DFT results

Q: What does DFT-LDA give for InVP2Br2 [P-6m2]?
A: The density of states within about 0.2 eV of the Fermi level is 0.533 states/eV per atom.

Q: What does DFT (PBEsol) give for InGa2Sb2As [P3m1] (+1% biaxial strain in the (11-20) plane)?
A: The density of states within about 0.2 eV of the Fermi level is 0.089 states/eV per atom, the energy relative to the unstrained cell is 1.621 meV/atom and the mean in-plane stress, positive in tension is 0.941 GPa.